DFT results

CdMg2S2Se(010) (Cmc21, #36), 10.7 Å thick film | PBEsol | specific surface energy: 0.49 J/m²
PtLa(100) (Cmcm, #63), 5.9 Å thick film | PBEsol | specific surface energy: 1.26 J/m²
RuTaSi(010) (Pnma, #62), 5.8 Å thick film | optB88-vdW (remark: doubtful: it includes the strain energy of another functional's geometry) | specific surface energy: 2.95 J/m²
CuAgSc4(110) (P4/mmm, #123), 9.1 Å thick film | r2SCAN (remark: doubtful) | specific surface energy: 1.23 J/m²
Ag3Te(100) (I4/mmm, #139), 10.7 Å thick film | r2SCAN | specific surface energy: 0.50 J/m²
Zn2ZrSb(100) (I-4m2, #119), 4.0 Å thick film | PET-MAD-S 1.6 (machine-learned potential) | specific surface energy: 1.18 J/m²
Ga5P2As2Sb(100) (C2, #5), 4.5 Å thick film | LDA (remark: doubtful: it includes the strain energy of another functional's geometry) | specific surface energy: 1.25 J/m²
Pd2La3Si2N3(100) (I4/mmm, #139), 5.8 Å thick film | r2SCAN+SOC (remark: doubtful: it includes the strain energy of another functional's geometry) | specific surface energy: 1.37 J/m²
TiPtPdAu (I-4m2), (100) surface, 7.9 Å film | mBEEF (remark: doubtful: it includes the strain energy of another functional's geometry) | specific surface energy: 2.01 J/m²
Ta4ZrC5(001) (I4/mmm, #139), 11.2 Å thick film | PBEsol | specific surface energy: 1.94 J/m²
ScNbO4 (C2/c), (010) surface, 10.5 Å film | GAM (remark: doubtful: it includes the strain energy of another functional's geometry) | specific surface energy: 0.64 J/m²
InAgLaSr(110) (F-43m, #216), 5.5 Å thick film | SevenNet-l3i5 (machine-learned potential) | specific surface energy: 0.35 J/m²
LaAlGe2 (Cmcm), (001) surface, 4.7 Å film | r2SCAN | specific surface energy: 0.56 J/m²
Ga2In3As4Sb(11-20) (R3m, #160), 4.2 Å thick film | PBEsol | specific surface energy: 0.41 J/m²
Ga4Co2Zr3(010) (C2/m, #12), 8.1 Å thick film | MACE-MPA-0 (machine-learned potential) | specific surface energy: 1.75 J/m²
SnSrO3(11-20) (R-3c, #167), 5.8 Å thick film | r2SCAN+D3(BJ)-ATM | specific surface energy: 1.33 J/m²